1. hexagonal ZrPd$_2$Be$_3$ [P6/mmm]: linear response in r2SCAN electron-phonon coupling constant λ (r2SCAN) 1.35
2. Na4Cl [R-3m]: linear response in r2SCAN electron-phonon coupling constant λ (r2SCAN) 0.27
3. ε-Cu$_3$Sn [Pmmn]: linear response in r2SCAN electron-phonon coupling constant λ (r2SCAN) 0.28
4. ScMgB4 [Pmma]: linear response in r2SCAN electron-phonon coupling constant λ (r2SCAN) 0.25
5. rhombohedral Ba$_6$IrAu [R3]: linear response in r2SCAN electron-phonon coupling constant λ (r2SCAN) 0.12
6. rhombohedral Hf$_7$Te$_2$S [R-3m]: linear response in r2SCAN electron-phonon coupling constant λ (r2SCAN) 0.78
7. orthorhombic Sr$_2$Pt$_2$Ag [Immm]: linear response in r2SCAN electron-phonon coupling constant λ (r2SCAN) 0.23
8. tetragonal MgAg$_4$ [I4/m]: linear response in r2SCAN electron-phonon coupling constant λ (r2SCAN) 0.19
9. RaThAuHgPb2 [P3m1]: linear response in r2SCAN electron-phonon coupling constant λ (r2SCAN) 0.33
10. rhombohedral SrPd$_2$Sn [R-3m]: linear response in r2SCAN electron-phonon coupling constant λ (r2SCAN) 0.38
11. rhombohedral Zr$_3$Mo$_3$GeC$_5$ [R3m]: linear response in r2SCAN electron-phonon coupling constant λ (r2SCAN) 2.45
12. Ra6IrPt2 [C2/m]: linear response in r2SCAN electron-phonon coupling constant λ (r2SCAN) 0.17
13. tetragonal Zr$_2$Nb$_2$In [P4/nmm]: linear response in r2SCAN electron-phonon coupling constant λ (r2SCAN) 1.13
14. rhombohedral Ac$_3$ThBi$_4$ [R-3m]: linear response in r2SCAN electron-phonon coupling constant λ (r2SCAN) 0.21
15. Rb3Po4O12 [Im-3m]: linear response in r2SCAN electron-phonon coupling constant λ (r2SCAN) 0.73
16. tetragonal Ni$_3$H$_2$Se [I4/mmm]: linear response in r2SCAN electron-phonon coupling constant λ (r2SCAN) 0.41
17. Ra2Pt2Ag [Immm]: linear response in r2SCAN electron-phonon coupling constant λ (r2SCAN) 0.31
18. cubic La$_7$Te$_8$ [Fm-3m]: linear response in r2SCAN electron-phonon coupling constant λ (r2SCAN) 0.29
19. cubic LiLaMg$_2$ [F-43m]: linear response in r2SCAN electron-phonon coupling constant λ (r2SCAN) 0.17
20. rhombohedral TbThSe$_2$ [R-3m]: linear response in r2SCAN electron-phonon coupling constant λ (r2SCAN) 0.98
21. hexagonal Mg$_2$CuAl$_3$ [P6$_3$/mmc]: linear response in r2SCAN electron-phonon coupling constant λ (r2SCAN) 0.37
22. Nb3C2Se [P63/mmc]: linear response in r2SCAN electron-phonon coupling constant λ (r2SCAN) 0.47
23. cubic Hf$_3$ZrC$_4$ [Pm-3m]: linear response in r2SCAN electron-phonon coupling constant λ (r2SCAN) 0.19
24. Ba6IrPt [R3]: linear response in r2SCAN electron-phonon coupling constant λ (r2SCAN) 0.17